Simulation summary

Formula; Space group; System; Theory; Remark; Result
Ag4SiO4; P42/n; (110) surface, ending in Ag over O, from the bulk band edges; DFT (r2SCAN); -; electron affinity 3.78 eV
BaBi2O4; C2/m; interstitial hydrogen (H_i), at the allowed chemical potentials that minimize its formation energy; r²SCAN+rVV10 with HSE06 band edges; -; formation energy with Fermi level in mid gap -0.06 eV
delafossite CuScO2; R-3m; Mg on Cu's site, in the growth that favours it most; r²SCAN with HSE06 band edges; -; "formation energy with Fermi level at valence band top (charge +1) 1.01 eV; formation energy with Fermi level at valence band top (charge 0) 3.59 eV; formation energy with Fermi level at valence band top (charge -1) 6.41 eV"
AgGaSiS4; I-4; Ho on Ag's site, in the growth that favours it most; r²SCAN with HSE06 band edges; -; formation energy with Fermi level in mid gap 2.13 eV
anti-Ruddlesden-Popper Ca4Sb2O; I4/mmm; interstitial H; hybrid DFT (HSE06); -; "transition level above valence band (+1/-1) 0.63 eV; transition level below conduction band (+1/-1) 0.91 eV"
YAuS2; R-3m; yttrium antisite on the gold site (Y_Au), at the allowed chemical potentials that minimize its formation energy; r²SCAN+rVV10 with HSE06 band edges; further charges may be stable; "formation energy with Fermi level at valence band top (charge +2) -0.07 eV; formation energy with Fermi level at valence band top (charge +1) 1.29 eV; formation energy with Fermi level at valence band top (charge 0) 2.80 eV"
α-quartz silica; -; complex formed by an aluminum-on-silicon substitution and interstitial hydrogen (Al_Si–H_i); PBE0; Al_Si–H_i(-2) is lower with its parts further apart; binding energy (positive if they attract) (Al_Si(-1) + H_i(-1) → Al_Si–H_i(-2)) -1.08 eV
perovskite barium stannate; -; (110)-oriented surface, top layer half a plane of O, then BaSnO; DFT (r2SCAN); -; surface energy 1.43 J/m²
Er3CuSnS7; P6_3; (11-20)-oriented surface, top layer half a plane of Cu2Sn2S2, then ErS2; DFT (r2SCAN); -; "outer atoms move out from slab middle (Cu) -0.76 Å; outer atoms move out from slab middle (Sn) -0.56 Å; outer atoms move out from slab middle (S) 0.16 Å"
Ba2InSbSe5; Cmc2_1; self-localized hole; r²SCAN+rVV10; "By its imaginary polar vibration the perfect crystal would distort at 0 K, and these numbers are for the undistorted form; no self-trapped carrier was found"; trapping energy 0.00 eV
AgInSeS; Cc; (11-1)-oriented surface, top layer S, then In, from the bulk band edges; hybrid DFT (HSE06); -; ionization energy 6.29 eV
LaTe0.733Bi0.267; Fm-3m; disordered solid solution; r²SCAN+rVV10; -; "mean nearest neighbour distances (La–Te) 3.25 Å; mean nearest neighbour distances (La–Bi) 3.26 Å"
Gd2Cu2Cd; P4/mbm; (100) surface, ending in half a plane of Cd over Cu; DFT (r2SCAN); -; tensile surface stress averaged over directions 0.8 N/m
alpha-quartz germanium dioxide; -; sulfur-on-oxygen substitution (S_O); DD-RSH-CAM; further charges may be stable; emission width at 300 K (electron capture at charge +1) 0.68 eV
cubic VFeSb; -; (110)-oriented surface, top layer VFeSb, then VFeSb; DFT (r2SCAN); -; "moment within spheres of topmost atoms (V) 2.25 μB; moment within spheres of topmost atoms (Fe) 2.52 μB"
CaAgVO4; Pnma; (001)-oriented surface, top layer half a plane of O, then half a plane of O, Ag, V, 2 O, Ca, Ca, 2 O, V, Ag and 2 O; DFT (r2SCAN); -; outer atoms move out from slab middle (O) -0.28 Å
CuTe2I; P2_1/c; (001)-oriented surface, top layer I, then 2 Te; r²SCAN+rVV10; -; outer atoms move out from slab middle (I) 0.07 Å
SrFe2P2; I4/mmm; (101) surface, ending in half a plane of Sr over Fe; DFT (r2SCAN); -; surface energy 1.23 J/m²
BaAg2CuV2O8; P-1; neutral oxygen vacancy (Vac_O), 2i site at (0.27, 0.15, 0.11), O-rich conditions; DFT (r2SCAN); -; formation energy 2.94 eV
LuZrSb; I4/mmm; (110)-oriented surface, top layer LuSb, then Zr; DFT (r2SCAN); -; work function 3.59 eV
LiInP2Se6; C2; -; r²SCAN+rVV10; -; "layer electron affinity 4.22 eV; layer thickness between outermost nuclei 3.47 Å; layer strain when freed 0.0 %; layer spacing in the crystal 6.83 Å; shortest contact between layers 3.95 Å"
tungsten trioxide; Pbcn; nitrogen-on-oxygen substitution (N_O), Wyckoff position 8d at (0.22, 0.49, 0.01); r²SCAN with HSE06 band edges; -; emission width at 300 K (hole capture at charge -1) 0.56 eV
La2Ti2SiO9; C2/m; Si vacancy; hybrid DFT (HSE06); -; "transition level above valence band (+3/+2) 1.03 eV; transition level below conduction band (+3/+2) 3.23 eV; transition level above valence band (+2/+1) 1.53 eV; transition level below conduction band (+2/+1) 2.72 eV; transition level above valence band (+1/0) 1.74 eV; transition level below conduction band (+1/0) 2.51 eV"
Sr2Cu6P5; I4/mmm; -; DFT (r2SCAN); -; calculated band gap 0.00 eV
ordered Mg0.5Zn0.5Se; P3m1; neodymium-on-zinc substitution (Nd_Zn); hybrid DFT (HSE06); 4f levels left out; "transition level above valence band (+1/0) 2.74 eV; transition level below conduction band (+1/0) 0.04 eV"
Y6Pt13Al4; Im-3m; (110) surface, ending in half a plane of Al over Pt; DFT (r2SCAN); -; work function 4.11 eV
Ba0.25Sr0.75Cu2O2; I4_1/amd; disordered solid solution; hybrid DFT (HSE06); -; calculated band gap with spin-orbit coupling 3.01 eV
Ag(AsF6)F; Pnma; (010)-oriented surface, top layer 2 F, then AgAsF3; DFT (r2SCAN); -; tensile surface stress averaged over directions 0.1 N/m
BiInTeS2; P21/m; Ni on In's site, in the growth that favours it most; r²SCAN+rVV10 with HSE06 band edges; further charges may be stable; formation energy with Fermi level in mid gap 0.66 eV
Sn0.619Cr0.381Se2; P-3m1; random alloy; r²SCAN+rVV10; -; volume 23.6 Å³ per atom
Na14Cd2O9; P-3; sodium interstitial (Na_i); r²SCAN with HSE06 band edges; -; "transition level above valence band (+1/0) 2.79 eV; transition level below conduction band (+1/0) 0.09 eV"
NdAu3Al7; R-3c; (0001) surface, ending in Au3Al over 3 Al and, on the other side, ending in 3 Al over Nd; DFT (r2SCAN); -; "mean surface energy 1.60 J/m²; mean tensile surface stress averaged over directions 0.4 N/m"